Task: estimate the MACE-MPA-0 (machine-learned potential) result for TiNb3Al8 in Cm.
Answer: isotropic shear modulus μ (Hill approximation) 76.40 GPa, Hill-averaged Young's modulus 194.9 GPa, highest zone-center phonon frequency of the computed cell 388.6 cm-1, enthalpy of mixing ΔH_mix from the Cmmm end members TiAl2 and NbAl2 -8.378 meV per atom, Poisson's ratio from the Hill-averaged bulk and shear moduli 0.275 and longitudinal sound velocity vl (polycrystalline) 7.254 km/s

Q: What does MACE-MPA-0 (machine-learned potential) give for K2TlPO4 in Imm2?
A: The isotropic shear modulus μ (Hill approximation) is 11.71 GPa, the Hill-averaged Young's modulus is 31.33 GPa, the Poisson's ratio from the Hill-averaged bulk and shear moduli is 0.337, the longitudinal sound velocity vl (polycrystalline) is 3.330 km/s, the transverse elastic wave velocity in the polycrystal is 1.650 km/s and the ΘD (elastic) is 209.5 K.

Q: What does MACE-MPA-0 (machine-learned potential) give for ordered CdAl0.5In1.5O4 in R-3m?
A: The isotropic shear modulus μ (Hill approximation) is 49.40 GPa, the Hill-averaged Young's modulus is 131.9 GPa, the highest zone-center phonon frequency of the computed cell is 597.7 cm-1, the enthalpy of mixing ΔH_mix from the Fd-3m end members CdIn2O4 and CdAl2O4 is 27.28 meV per atom, the Poisson's ratio from the Hill-averaged bulk and shear moduli is 0.335 and the longitudinal sound velocity vl (polycrystalline) is 5.585 km/s.

Q: What does EAM (force field) give for Co6Pd2FeNi in Amm2?
A: The isotropic shear modulus μ (Hill approximation) is 52.55 GPa, the Hill-averaged Young's modulus is 143.1 GPa, the highest zone-center phonon frequency of the computed cell is 292.1 cm-1, the enthalpy of mixing ΔH_mix from the Cmcm end members Co3PdNi and Co3PdFe is -0.255 meV per atom, the Poisson's ratio from the Hill-averaged bulk and shear moduli is 0.362 and the longitudinal sound velocity vl (polycrystalline) is 5.069 km/s.

Q: What does Stillinger-Weber (force field) give for ordered Cd0.4Zn0.6Te0.1S0.3Se0.6 in Pm?
A: The isotropic shear modulus μ (Hill approximation) is 33.56 GPa, the Hill-averaged Young's modulus is 86.29 GPa, the highest zone-center phonon frequency of the computed cell is 420.6 cm-1, the enthalpy of mixing ΔH_mix from the R3m end members Cd2Zn3S2Se3 and Cd2Zn3Te2Se3 is -6.954 meV per atom, the Poisson's ratio from the Hill-averaged bulk and shear moduli is 0.286 and the longitudinal sound velocity vl (polycrystalline) is 4.621 km/s.

Task: estimate the MACE-MPA-0 (machine-learned potential) result for Sn4S5 in I4/m.
Answer: isotropic shear modulus μ (Hill approximation) 18.58 GPa, Hill-averaged Young's modulus 49.66 GPa, C11 80.52 GPa, C12 31.71 GPa, C13 32.53 GPa and C33 104.2 GPa

Q: What does DFT (PBEsol) give for ordered Na0.5Li1.5CuAs in Pm?
A: The isotropic shear modulus μ (Hill approximation) is 24.13 GPa, the Hill-averaged Young's modulus is 60.45 GPa, the enthalpy of mixing ΔH_mix from the Cmcm end members Na2CuAs and Li2CuAs is 26.88 meV per atom, the Poisson's ratio from the Hill-averaged bulk and shear moduli is 0.253, the longitudinal sound velocity vl (polycrystalline) is 4.312 km/s and the transverse elastic wave velocity in the polycrystal is 2.480 km/s.

Task: estimate the DFT (PBEsol) result for ordered Mg0.5Hg0.5Te in Pmn2_1.
Answer: isotropic shear modulus μ (Hill approximation) 12.65 GPa, Hill-averaged Young's modulus 34.22 GPa, Poisson's ratio from the Hill-averaged bulk and shear moduli 0.353, longitudinal sound velocity vl (polycrystalline) 3.079 km/s, transverse elastic wave velocity in the polycrystal 1.468 km/s and ΘD (elastic) 151.8 K

Task: estimate the PET-OMat-S (machine-learned potential) result for Hf3Zr3GaSb2 in P-62m.
Answer: isotropic shear modulus μ (Hill approximation) 61.53 GPa, Hill-averaged Young's modulus 156.5 GPa, C11 202.8 GPa, C12 81.40 GPa, C13 75.04 GPa and C33 166.5 GPa

Task: estimate the r2SCAN meta-GGA result for Po3Se in Im-3m (remark: doubtful: the k-mesh, or the interpolation on it, may be too coarse).
Answer: isotropic shear modulus μ (Hill approximation) 8.33 GPa and Hill-averaged Young's modulus 23.75 GPa

Q: What does PET-OMat-S (machine-learned potential) give for Sc2ZrCoCu2Al3 in Amm2?
A: The isotropic shear modulus μ (Hill approximation) is 36.89 GPa, the Hill-averaged Young's modulus is 98.91 GPa, the Poisson's ratio from the Hill-averaged bulk and shear moduli is 0.341, the longitudinal sound velocity vl (polycrystalline) is 5.514 km/s, the transverse elastic wave velocity in the polycrystal is 2.711 km/s and the ΘD (elastic) is 356.2 K.

Task: estimate the DFT (PBEsol) result for SrAl2S4 (strontium thioaluminate) in Cccm.
Answer: isotropic shear modulus μ (Hill approximation) 24.44 GPa, Hill-averaged Young's modulus 61.02 GPa, Poisson's ratio from the Hill-averaged bulk and shear moduli 0.248, longitudinal sound velocity vl (polycrystalline) 5.105 km/s, transverse elastic wave velocity in the polycrystal 2.955 km/s and ΘD (elastic) 344.0 K

Q: What does PET-MAD-S 1.6 (machine-learned potential) give for Zr2TiGe2 in P4/mbm?
A: The isotropic shear modulus μ (Hill approximation) is 73.18 GPa, the Hill-averaged Young's modulus is 179.6 GPa, the C11 is 210.8 GPa, the C12 is 65.32 GPa, the C13 is 65.13 GPa and the C33 is 177.4 GPa.

Task: estimate the MACE-MPA-0 (machine-learned potential) result for Ru2O5 in C2/m.
Answer: isotropic shear modulus μ (Hill approximation) 27.33 GPa, Hill-averaged Young's modulus 74.41 GPa, Poisson's ratio from the Hill-averaged bulk and shear moduli 0.361, longitudinal sound velocity vl (polycrystalline) 5.010 km/s, transverse elastic wave velocity in the polycrystal 2.336 km/s and ΘD (elastic) 330.0 K

Task: estimate the EAM (force field) result for TiCo8 in I4/mmm.
Answer: isotropic shear modulus μ (Hill approximation) 57.19 GPa, Hill-averaged Young's modulus 153.9 GPa, C11 267.7 GPa, C12 84.41 GPa, C13 146.4 GPa and C33 201.8 GPa

Task: estimate the PET-MAD-S 1.6 (machine-learned potential) result for ordered Rb0.5Li0.5HCl2 in I222.
Answer: isotropic shear modulus μ (Hill approximation) 7.27 GPa, Hill-averaged Young's modulus 18.73 GPa, Poisson's ratio from the Hill-averaged bulk and shear moduli 0.289, longitudinal sound velocity vl (polycrystalline) 3.396 km/s, transverse elastic wave velocity in the polycrystal 1.850 km/s and ΘD (elastic) 215.7 K

Task: estimate the r2SCAN meta-GGA result for ordered Zn0.5Cd0.5O in Cm.
Answer: isotropic shear modulus μ (Hill approximation) 26.60 GPa, Hill-averaged Young's modulus 74.58 GPa, enthalpy of mixing ΔH_mix from the P63mc end members ZnO and CdO 6.383 meV per atom, Poisson's ratio from the Hill-averaged bulk and shear moduli 0.402, longitudinal sound velocity vl (polycrystalline) 5.075 km/s and transverse elastic wave velocity in the polycrystal 2.056 km/s

Task: estimate the PET-OMat-S (machine-learned potential) result for Rh2ZnB in Cmcm.
Answer: isotropic shear modulus μ (Hill approximation) 80.91 GPa, Hill-averaged Young's modulus 213.2 GPa, Poisson's ratio from the Hill-averaged bulk and shear moduli 0.318, longitudinal sound velocity vl (polycrystalline) 5.611 km/s, transverse elastic wave velocity in the polycrystal 2.900 km/s and ΘD (elastic) 420.2 K

Q: What does MACE-MPA-0+D3(BJ) (machine-learned potential) give for Ag2SeS3Ta2O14 in Pm?
A: The isotropic shear modulus μ (Hill approximation) is 24.49 GPa, the Hill-averaged Young's modulus is 59.13 GPa, the highest zone-center phonon frequency of the computed cell is 934.5 cm-1, the enthalpy of mixing ΔH_mix from the Cmcm end members AgSe2TaO7 and AgS2TaO7 is 0.703 meV per atom and the Poisson's ratio from the Hill-averaged bulk and shear moduli is 0.207.

Task: estimate the MACE-MPA-0 (machine-learned potential) result for Hf2Ti2C3N in R-3m.
Answer: isotropic shear modulus μ (Hill approximation) 183.8 GPa, Hill-averaged Young's modulus 447.9 GPa, C11 514.2 GPa, C12 141.0 GPa, C13 146.0 GPa and C33 492.2 GPa

Q: What does MACE-MPA-0 (machine-learned potential) give for Sc3AlO6 in Cmc2_1?
A: The isotropic shear modulus μ (Hill approximation) is 35.73 GPa, the Hill-averaged Young's modulus is 99.45 GPa and the Poisson's ratio from the Hill-averaged bulk and shear moduli is 0.392.

Q: What does PET-OMat-S (machine-learned potential) give for Ca4La in R-3m?
A: The isotropic shear modulus μ (Hill approximation) is 8.57 GPa, the Hill-averaged Young's modulus is 22.14 GPa, the C11 is 33.26 GPa, the C12 is 11.39 GPa, the C13 is 8.01 GPa and the C33 is 37.95 GPa.

Q: What does MACE-MPA-0 (machine-learned potential) give for Hf2Zr2C3 in P-1?
A: The isotropic shear modulus μ (Hill approximation) is 116.7 GPa, the Hill-averaged Young's modulus is 291.4 GPa, the Poisson's ratio from the Hill-averaged bulk and shear moduli is 0.248, the longitudinal sound velocity vl (polycrystalline) is 6.100 km/s, the transverse elastic wave velocity in the polycrystal is 3.530 km/s and the ΘD (elastic) is 477.6 K.

Task: estimate the MACE-MPA-0 (machine-learned potential) result for Mg4Au2In in R-3m.
Answer: isotropic shear modulus μ (Hill approximation) 17.27 GPa, Hill-averaged Young's modulus 46.01 GPa, C11 82.39 GPa, C12 48.68 GPa, C13 25.95 GPa and C33 58.93 GPa